Calculated properties

Compound	Symmetry	Case	Method	Remark	Highest-frequency Γ mode without LO–TO splitting [cm⁻¹]
InTi2Mo	P4/mmm	-	DFT (PBEsol)	without LO-TO splitting	287
Sr3Se2Te	P-3m1	-	SOGGA	without LO-TO splitting	175
Ir2FeNi	I-4m2	-	DFT (PBEsol)	without LO-TO splitting	239
MgBeSbH	P3m1	-	HSE12	without LO-TO splitting	1671
B11 TiAg	P4/nmm	+3.6% shear strain between [100] and [001]	HISS	without LO-TO splitting	329
AgCuSb	F-43m	-1.5% biaxial strain in the (001) plane	HSE06 hybrid DFT	without LO-TO splitting	178
Tl2Ga2S3Te	P3m1	at 1 GPa	r2SCAN+D3(BJ)	without LO-TO splitting	284
CaPtSiGe2	I4mm	+2.4% biaxial strain in the (110) plane, other dimensions held	HSE06 hybrid DFT	without LO-TO splitting	336
Sc2PBi	P63/mmc	-	HISS	without LO-TO splitting	301
ZrRhAg2	I4/mmm	-	SevenNet-l3i5 (machine-learned potential)	without LO-TO splitting	181
InGa2AsP2	I-4m2	-	r2SCAN meta-GGA	without LO-TO splitting	356
ditantalum nitride	P63/mmc	at the lattice parameters of Mo2N	r2SCAN meta-GGA	without LO-TO splitting	713